DFT results

Ge2Ga2Te5 in P-3m1
functional: LDA
density of states within about 0.2 eV of the Fermi level: 0.377 states/eV per atom